| Formula | Method | Remark | Result |
|---|---|---|---|
| CuCl(100) covered by AlP(100), fit 2 | r²SCAN+rVV10 with HSE06 band edges | this method missed its lab check | valence band offset of AlP with respect to CuCl -0.36 eV; conduction band offset of AlP with respect to CuCl -0.45 eV |
| Rh(100) on a HfSe<sub>2</sub>(0001) substrate | r²SCAN+rVV10 with HSE06 band edges | this method failed a lab check: a barrier's change between two metals on one substrate | φ<sub>Bn</sub> 0.20 eV; φ<sub>Bp</sub> 0.80 eV |
| ferroelectric orthorhombic HfO<sub>2</sub>(100) on top of CaMoO<sub>4</sub>(001) | r²SCAN+rVV10 | - | work of separation 2.18 J/m²; shortest nearest-neighbour distance across the interface 2.24 Å; dipole potential step across the interface 0.66 eV |
| La<sub>2</sub>SiO<sub>5</sub>(100) covered by c-BN(110) | r²SCAN+rVV10 with HSE06 band edges | - | valence band offset of BN with respect to La<sub>2</sub>SiO<sub>5</sub> 0.94 eV; conduction band offset of BN with respect to La<sub>2</sub>SiO<sub>5</sub> 0.49 eV |
| interface between a-Zr<sub>0.9</sub>Ti<sub>0.1</sub>O<sub>2</sub> and 4H-SiC | r²SCAN with hybrid band edges | a learned potential made the glass; this method failed a lab check: barrier for electrons | conduction band offset of Zr<sub>0.9</sub>Ti<sub>0.1</sub>O<sub>2</sub> with respect to 4H-SiC 0.356 eV |
| Pt<sub>5</sub>Se<sub>4</sub>(001) on an Y<sub>2</sub>Si<sub>2</sub>O<sub>7</sub>(010) substrate | r²SCAN+rVV10 with HSE06 band edges | this method failed a lab check: a barrier's change between two metals on one substrate | φ<sub>Bn</sub> 4.18 eV; φ<sub>Bp</sub> 2.43 eV |
| YPt<sub>3</sub>(111) on top of Ta<sub>5</sub>Si<sub>3</sub>(101) | r²SCAN+rVV10 | - | work of separation 3.92 J/m²; shortest nearest-neighbour distance across the interface 2.42 Å; contact potential 0.08 eV |
| Ca<sub>2</sub>N deposited on Ge(001) | r²SCAN with HSE06 band edges | this method failed its lab check | φ<sub>Bn</sub> 0.25 eV; φ<sub>Bp</sub> 0.41 eV |